Calculated properties

We ran r²SCAN+rVV10 on rhombohedral Ti2AsTe2 (No. 166) and found that its bulk modulus B_0 is 44 GPa. We ran r²SCAN on Sc6Ni2Ru (I4/mcm) and found that its bulk modulus B_0 is 91 GPa.